Simulation summary

At the r²SCAN level, yttrium sesquiselenide (Y2Se3) (C2/m, no. 12) ((001) in-plane biaxial strain of +1.5%) shows a calculated band-gap energy of 1.62 eV.